At the DD-RSH-CAM level, a Hf_Al center in AlGa₇As₈ (space group F-43m, cubic) (alloy with ordered site occupancies) shows a distance from the Hf atom to its nearest neighbour, As (charge +1) of 2.57 Å, a displacement of the Hf atom from the lattice site (charge +1) of 0.08 Å, a distance from the Hf atom to its nearest neighbour, As (charge 0) of 2.58 Å and a displacement of the Hf atom from the lattice site (charge 0) of 0.05 Å. At the r2SCAN+rVV10 level, a surface O atom (bonded to H and 2 Sn; level with the adsorbate-free surface's top heavy atom) beside reacted HCOOH (split into CHO2 (on Sn) and H (on O)) on bare rutile SnO2(110) (coverage 0.78 per nm²) (remark: other products may be lower) shows a bond length O-H of 0.96 Å, a shortest bond length O-Sn of 2.12 Å and a longest bond length O-Sn of 2.13 Å.